{"compound": "tetragonal CaNSnSr2", "space_group": "P4/mmm, #123", "method": "r2SCAN+rVV10", "ε1 at 633 nm": 5.0, "dielectric loss factor ε″ at 633 nm wavelength": 1.9}
{"compound": "monoclinic C8H14N4O4S2Zn", "space_group": "C2/c, #15", "method": "r2SCAN+rVV10", "ΔE_hull [meV/atom]": 155, "cohesive energy [eV per atom]": 4.44, "crystal density [g cm⁻³]": 1.70}
{"compound": "3R-calcium digermanide", "method": "r2SCAN", "unscreened Drude plasma energy [eV]": 1.87, "smallest principal Drude plasma energy ħω_p [eV]": 1.62, "ħω of the lowest plasmon [eV]": 0.60, "interband absorption edge [eV]": 0.99, "above-plasmon transparency window width [eV]": 0.40, "solar absorptivity of the opaque material [%]": 58}
{"compound": "orthorhombic Ag3Ba2In2", "space_group": "Cmcm, #63", "method": "r2SCAN", "elastic tensor component C11 [GPa]": 64.1, "elastic tensor component C12 [GPa]": 27.3, "elastic tensor component C13 [GPa]": 35.8, "elastic tensor component C22 [GPa]": 64.7, "elastic tensor component C23 [GPa]": 23.6, "elastic tensor component C33 [GPa]": 62.2}
{"compound": "Rb2NbI4Br2", "space_group": "C2/m", "method": "r2SCAN+rVV10", "ΔE_hull [meV/atom]": 0.0, "cohesive energy [eV per atom]": 3.17, "crystal density [g cm⁻³]": 4.57, "ΔEf with SOC [eV per atom]": -1.246}
{"compound": "ScMgZr6", "space_group": "Amm2", "method": "r2SCAN", "ε1 at 633 nm": -0.85, "dielectric loss factor ε″ at 633 nm wavelength": 24}
{"compound": "CaAl2O4", "space_group": "P21/c", "method": "r2SCAN", "electron density-of-states effective mass [m₀]": 0.43, "effective density of states in the conduction band at 300 K [cm⁻³]": 7.2e+18, "E_CB2 − E_CB1 [eV]": 1.50, "effective mass of holes [m₀]": 42, "m*_DOS,h [m₀]": 23, "effective density of states in the valence band at 300 K [cm⁻³]": 2.7e+21}
{"compound": "tetragonal Bi2CaZn", "space_group": "I4/mmm, #139", "method": "r2SCAN+rVV10", "interband ε2 at 3 eV": 22, "interband ε2 at 5 eV": 7.4}
{"compound": "monoclinic CGe2La2Mo2", "space_group": "C2/m, #12", "method": "r2SCAN", "theoretical bandgap energy [eV]": 0.00}
{"compound": "TlAgS", "space_group": "Pnma", "method": "r2SCAN+SOC", "energy separation of the spin-split valence bands [meV]": 0.00, "spin-splitting parameter α of the valence band [eV Å]": 0.00, "spin-splitting energy ΔE (CB) [meV]": 0.00, "SOC-induced spin-splitting parameter α (conduction band) [eV Å]": 0.00}
{"compound": "triclinic CoF12Ta2", "space_group": "P-1, #2", "method": "r2SCAN+U+rVV10", "elastic tensor component C45 [GPa]": 0.1, "elastic tensor component C46 [GPa]": -1.4, "elastic tensor component C56 [GPa]": -5.1}
{"compound": "tetragonal Am2O2Pb", "space_group": "I4/mmm, #139", "method": "r2SCAN", "americium 5f occupation number per atom": 6.4, "DOS-weighted average of E − EF over occupied Am 5f states [eV]": -0.83, "oxygen 2p occupation number per atom": 4.6, "DOS-weighted average of E − EF over occupied O 2p states [eV]": -4.59}
{"compound": "ZnCoP2O7", "space_group": "P21/c", "method": "HSE06", "size of the largest magnetic moment inside any cobalt atomic sphere [μB]": 2.65}
{"compound": "monoclinic antimony phosphate (SbPO4)", "space_group": "P21/m, #11", "method": "r2SCAN+rVV10", "elastic tensor component C46 [GPa]": 4.2}
{"compound": "orthorhombic IrNi2", "space_group": "Cmcm, #63", "method": "r2SCAN", "CIE L*": 87, "CIELAB a* (+ red, − green)": 0.00, "CIE 1976 b* coordinate": 2, "CIELAB chroma": 2}
{"compound": "hexagonal CaSnSr", "space_group": "P63/mmc, #194", "method": "r2SCAN", "dNN(Ca–Sn) [Å]": 3.15, "dNN(Sr–Ca) [Å]": 3.70}
{"compound": "monoclinic CoGa2Y8", "space_group": "C2/m, #12", "method": "r2SCAN", "B0 [GPa]": 51}
{"compound": "cubic InNb6Ru", "space_group": "Pm-3, #200", "method": "r2SCAN", "plasma frequency ωp [eV]": 3.44, "root mean square (RMS) electron velocity on the Fermi surface [×10⁵ m/s]": 3.29, "product of resistivity and mean free path [×10⁻¹⁶ Ω m²]": 14.7}
{"compound": "monoclinic HLi3O4S", "space_group": "P21/m, #11", "method": "r2SCAN+rVV10", "effective hole mass along a direction tilted 2° from the c axis [m₀]": 2.4, "hole effective mass along b [m₀]": 2.9, "hole mass 2° off the bc-plane normal [m₀]": 16}
{"compound": "tetragonal Cu8Ga", "space_group": "I4/mmm, #139", "method": "r2SCAN", "copper 3d occupation number per atom": 9.8, "DOS-weighted average of E − EF over occupied Cu 3d states [eV]": -3.18, "gallium 4s occupation number per atom": 1.4, "DOS-weighted average of E − EF over occupied Ga 4s states [eV]": -7.20, "gallium 4p occupation number per atom": 2.9, "DOS-weighted average of E − EF over occupied Ga 4p states [eV]": -4.24}
{"compound": "Rh3IrAl4", "space_group": "Pmmm", "method": "r2SCAN", "volume-normalised absorption cross-section of a small spherical particle in water over 400–700 nm [μm²/μm³]": 17, "volume-normalised absorption cross-section of a small spherical particle in water over 700–1350 nm [μm²/μm³]": 7.1}
{"compound": "monoclinic S7UY4", "space_group": "Cm, #8", "method": "r2SCAN", "magnitude of the U spin magnetic moment with spin-orbit coupling [μB]": 2.29}
{"compound": "monoclinic CaMg4S5", "space_group": "C2/m, #12", "method": "r2SCAN shifted to the HSE06 gap", "long-wavelength refractive index": 2.22, "high-frequency dielectric constant": 4.92, "refractive index n (λ = 589 nm)": 2.29, "optical anisotropy Δn in the long-wavelength limit": 0.005, "Δn at 589 nm": 0.005, "Abbe value": 24}
{"compound": "Sr2PuNbO6", "space_group": "C2/m", "method": "r2SCAN shifted to the HSE06 gap", "theoretical absorption threshold measured from the band-gap energy [eV]": 0.16, "direct optical absorption onset E_onset at 10 μm⁻¹ [eV]": 2.00, "α_direct at λ = 589 nm [per μm]": 15, "theoretical maximum power conversion efficiency of a 0.5 μm thick solar cell from direct absorption [%]": 24.2}